crystal	case	theory	remark	result
pristine (110) face of RuAl	ordered monolayer of the carboxylic acid C12H24O3 (R-COOH → RCOO* + ½ H2, R = 11-hydroxyundecyl), packing density 3.19 molecules/nm², 2 per supercell	rev-vdW-DF2	r2SCAN+rVV10's magnetism here may be an artefact	N_gauche in the tails 0 per cell; avg. no. of bonds to substrate 2 per molecule; adsorbate–surface O–Al bond length 1.89 angstrom; mean bond length between adsorbate O and surface Ru 2.14 angstrom
bare Ir(111)	ordered monolayer of the carboxylic acid C13H23F3O2 (R-COOH → RCOO* + ½ H2, R = 12,12,12-trifluorododecyl), 3.14 molecules per nm², 1 per cell	rev-vdW-DF2	-	N_gauche in the tails 0 per cell; avg. no. of bonds to substrate 2 per molecule; mean bond length between adsorbate O and surface Ir 2.10 angstrom
bare tetragonal SrTiO3(001), TiO2-ended	ordered monolayer of the phosphonic acid C8H19O3P (R-PO(OH)2 → RPO3H* + H*, R = octyl, H* on a surface anion), packing density 4.95 molecules/nm², 3 per supercell	rev-vdW-DF2	a proton has passed between the heads, so the equation gives their average form	N_gauche in the tails 0 per cell; avg. no. of bonds to substrate 1.33 per molecule; mean bond length between adsorbate O and surface Ti 1.99 angstrom
bare (-111)-oriented monoclinic ZrO2 surface	ordered monolayer of the phosphonic acid C6H6F9O3P (R-PO(OH)2 → RPO3H* + H*, R = 1H,1H,2H,2H-perfluorohexyl, H* on a surface anion), packing density 3.38 molecules/nm², 3 per supercell	rev-vdW-DF2	-	N_gauche in the tails 0 per cell; avg. no. of bonds to substrate 2 per molecule; mean bond length between adsorbate O and surface Zr 2.23 angstrom